DFT results

1. ScGaS3 in #15: r2SCAN volume 21.3 Å³/atom
2. antiperovskite Mn3NiN in #221: r2SCAN net magnetic moment 0.00 μB/atom
3. Th2Ni2In in Cmmm: r2SCAN volume 22.1 Å³/atom
4. Sc3Mn18Sn19 in #191: r2SCAN formation energy -0.09 eV/atom
5. NaCa15Y31GeO64 in Cm: r2SCAN calculated band gap 4.23 eV
6. Li4Ni9O11 in #166: r²SCAN+U+rVV10 volume 8.8 Å³/atom
7. SnGe4 in I41/a, (210) surface: r²SCAN+rVV10 surface energy 1.22 J/m2
8. OsSi2P4 in #1: r2SCAN bulk modulus 153 GPa
9. ordered AgInTe1.5S0.5 in #5: DD-r²SCANH with spin-orbit coupling excess of the least direct gap over the band gap by DD-r2SCANH 0.00 eV
10. Ge5Te4S in Imm2: HSE06 calculated band gap 0.55 eV
11. Sc2Re3Si in #194: r2SCAN formation energy -0.52 eV/atom
12. Cd31Be7Ga2S40(1-11) slab in #1: r2SCAN surface energy 0.58 J/m2
13. CuAlI4 in #112: r²SCAN+rVV10 bulk modulus 16 GPa
14. PtAsP in P213: r2SCAN shear modulus 115 GPa, Young's modulus 282 GPa
15. La2NiSn6 in #225: r2SCAN volume 25.7 Å³/atom
16. Nb3MoTe6OF23 in #1: r²SCAN+rVV10 formation energy -2.57 eV/atom
17. TiAs in #194, point defect O_i: r2SCAN binding energy of one added O atom 1.10 eV, volume that one added O atom takes up 9.5 Å³, change of the cell's net moment with one O atom added 0.00 μB
18. CeAl31N32 in #215: r2SCAN density 3.46 g/cm³, energy above competing phases 76 meV/atom, cohesive energy 5.75 eV/atom
19. HgBeS2 in #122: r2SCAN density-of-states mass of the electrons 0.25 mₑ, density-of-states mass of the holes 1.01 mₑ, electrons' least distance to the next band, among the states near their edge 0.78 eV, electron mass in the lightest direction 0.24 mₑ, electron mass in the heaviest direction 0.32 mₑ, distance from the electrons' edge to the other spin's 0.00 eV
20. CoSbS(010) slab in #29: the study of adsorption in HSE06 (starting from r²SCAN+rVV10's structures) adsorption energy of CO by HSE06 -1.45 eV
21. Hf3Os2Pd2 in #139: r2SCAN density 15.81 g/cm³, energy above competing phases 13 meV/atom, cohesive energy 7.00 eV/atom, states at Fermi level 0.26 per eV per atom
22. Na3AlO3 in #2: r2SCAN calculated least direct gap 3.64 eV
23. Sr3(BO3)P in #194: r2SCAN shear modulus 41 GPa, Young's modulus 101 GPa
24. Pt4Te7 in P3m1: r²SCAN+rVV10 volume 27.0 Å³/atom